Computed values

[r²SCAN+rVV10] clean (10-10) facet of AlN, etch step *AlCl + HCl(g) → *AlCl-Cl + H (on 1 N), where Cl is shared with Al (HCl splitting its H-Cl bond; once the site has reacted with 1 HCl), in-plane cell area of 0.93 nm² (remark: not checked against measurements): reactant adsorption energy (negative if bound) = -0.96 eV
[r²SCAN] amorphous multicomponent oxide with In, Ga and Zn cations in a mole ratio of 3:2:1, O atom (bonded to 3 In; 2.47 Å from the defect) at interstitial H (charge -1; as H on metal; nearest metals Ga at 1.6 Å, In at 2.3 Å, Zn at 2.7 Å, In at 2.8 Å and In at 3.3 Å) (remark: such values missed their lab check; a learned potential made the glass; usually not the lowest form at this charge): ¹⁷O quadrupolar coupling constant C_Q = 6.17 MHz, quadrupolar asymmetry = 0.38
[rev-vdW-DF2 on r²SCAN+rVV10 geometries] non-crystalline HfAl₂O₅, reaction Hf-O + NH3 → Hf-NH2 + H-O of one molecule with one Hf-O bond, a single 1.96 Å bond, picked for its low product energy, between the attacked Hf (bound to 6 O) and the leaving O (bound to 2 Hf, bond angle 139°) (remark: barely checked against measurements; a learned potential made the glass; other bonds change too; probably about 0.2 eV too low, to judge by coupled cluster on molecules; the search is unsure in glasses with a metal; leaves out any barrier to the bond's final parting): ΔE‡ (relative to the separated gas molecule and glass) = 2.10 eV
[rev-vdW-DF2] Ir_Si defect 2.8 Å beneath the Si/Ti-terminated (131) surface of C54 TiSi₂, lattice parameters a < b < c, Ir moves off the lattice site on relaxation: height h of Ir above the top atoms of the bare surface = -1.79 Å, Ir displacement from the ideal lattice site = 1.21 Å, distance between Ir and the closest Si atom = 2.48 Å, distance between Ir and the closest Ti atom = 2.57 Å, Ir Bader charge = -1.54 e, largest host-lattice atomic displacement u_max = 1.16 Å
[r²SCAN] Li at an Zr site in a-Ni₅₀Zr₅₀, site average (remark: this method missed its lab check; a learned potential made the glass; only 1 site gave a value; sites were chosen for an easy hop of the host's atom): Q − Q_self for the vacancy hop, with Zr as the self-diffusing atom (barrier difference less binding) = 0.07 eV
[RPBE//rev-vdW-DF2] adsorbed Ni(CO)₄ splitting into adsorbed Ni(CO)₃ and adsorbed CO on the Si-terminated (111) facet of NiSi₂, precovered with 5.2 CO nm⁻², A = 1.15 nm² (remark: the surface itself rearranges; the reactant is unbound in this method, so this means little): ETS − EIS, with the adsorbed reactant as initial state = 1.38 eV
[PBEsol on r²SCAN geometries] Be at an Cu site in a-Cu₅₀Ta₅₀, site average (remark: not checked against measurements; a learned potential made the glass; only 2 sites gave a value; sites were chosen for an easy hop of the host's atom): Eb(solute–V_Cu), neighbouring pair, positive for attraction = 0.04 eV, energy barrier for hopping into an adjacent Cu vacancy = 0.74 eV
[r²SCAN ΔSCF on HSE06 geometries] amorphous InGa₃Zn₂O₈ with an amorphous Al₂O₃ overlayer, Ga atom (bonded to 4 O at 1.85 to 1.97 Å; 3.0 Å from the defect's centre; 0.1 Å into the amorphous Al2O3 from the interface) at an O vacancy (charge +2; 1.9 Å into the amorphous Al2O3 from the interface) in a stack (remark: atoms' shifts narrowly missed their lab check; one small model of the interface): defect-induced shift in the Ga 2p binding energy of the same atom = 0.84 eV
[HSE06] wurtzite GaN in P63mc, Ca on Ga's site next to Sc on Ga's site, charge +1, spin 1, about Cs symmetry, nucleus: Ca with 5 N at 2.20 to 2.92 Å, part of the defect, 2.25 Å from the atom with the most spin (remark: the isotropic part lacks core polarization): ⁴³Ca Fermi-contact hyperfine constant = -18.9 MHz, anisotropic ⁴³Ca hyperfine constant b (A∥ = a + 2b) = -3.06 MHz
[r²SCAN+rVV10] non-crystalline CaMgSi₂O₆, reaction Ca-O + H2 → Ca-H + H-O of one molecule with one Ca-O bond, at one 2.47 Å bond picked as typical, with the attacked Ca bonded to 5 O, and the leaving O to 1 Si, 2 Mg and 1 Ca at angles of 92°, 97° and 117° to the bond, with the molecule beside it, before it reacts (remark: a learned potential made the glass): Ca(attacked)–O(leaving) distance = 2.47 Å, r(Ca_attacked–H_mol) for the molecule's attacking atom = 2.50 Å, distance between the attacking H of the molecule and the transferred H = 0.75 Å, O(leaving)–H(transferred) distance = 3.46 Å
[ωB97M-V/SMD//B3LYP-D4] first TS of aqueous H₂O₂-mediated Al-P bond oxidation in the AlP model cluster Al(OH)₂(H₂O)-PH₂, 3 further explicit waters, etchant at 1 mol/L, multistep oxidation; at this point: H transfer: Al-P Wiberg bond order (bond to the leaving group) = 0.65, IAO charge on the central Al atom = 1.40 e, IAO charge on the leaving P = -0.15 e
[ωB97M-V/C-PCM//B3LYP-D4] the aqueous cleavage of the Si-N bond of Si(CH3)2(NH2)-NHSiH3 (a cluster model of SiCN) by H2F3⁻, 3 further explicit waters, etchant at 1 mol/L, associative path (remark: this method missed its lab check; probably overstates the barrier, as another protonated group would leave first; ωB97M-V's Si-N barriers are far below those from measured etch rates): activation free energy at 25 °C (largest rise from the reactants or any earlier minimum) = 55.0 kJ mol⁻¹, decadic logarithm of the Eyring–Polanyi rate per bond in s⁻¹ at 25 °C with etchant at 1 mol dm⁻³ = 3.2